The reaction GaMe3 → GaMe2* + Me* (GaMe3 = trimethylgallium) at a full inhibitor layer of butanethiol (bound by BuSH → C4H9S* + ½ H2; 5.6 per nm²), less one molecule per cell, on pristine (100) surface of TiN (surface cell area 1.78 nm²) was studied in optB88-vdW//r2SCAN+rVV10 (remark: not checked against measurements; from a constrained structure, not a true saddle; the inhibitors move aside, over an unknown barrier; the reference layer relaxed to a lower form), where its energy of the transition state with respect to the separated reactants equals 0.76 eV, its energy barrier with respect to the adsorbed state equals 1.30 eV and its shift of the transition-state energy by the inhibitor, inhibited less uninhibited surface, each at its best site equals 0.83 eV.
The reaction Si(NCO)4 → Si(NCO)3* + NCO* at a full inhibitor layer of butanethiol (bound by BuSH → C4H9S* + ½ H2; 6.1 per nm²) on bare Cu(111) surface (surface cell area 1.48 nm²) was studied in optB88-vdW//r2SCAN+rVV10 (remark: not checked against measurements; from a constrained structure, not a true saddle; includes a rearrangement of the surface; the inhibitors move aside, over an unknown barrier), where its energy of the transition state with respect to the separated reactants equals 5.24 eV, its energy barrier with respect to the adsorbed state equals 5.81 eV and its shift of the transition-state energy by the inhibitor, inhibited less uninhibited surface, each at its best site equals 4.78 eV.